Calculated properties

Compound & System & Method & Remark & Bond length Mo-H [Å] & Bond length Mo-O [Å] & Shortest bond length Mo-Mo [Å] & Longest bond length Mo-Mo [Å] \\
\hline
Mo(110), with half a layer of O in threefold hollows (2×1) & surface Mo atom (bonded to H, O and 10 Mo; 1.1 Å below the adsorbate-free surface's top heavy atom) beside intact adsorbed SiH3(NiPr2), coverage 0.89 per nm² & r2SCAN+rVV10 & at best metastable, as a reacted form is lower & 1.93 & 2.09 & 2.60 & 3.21 \\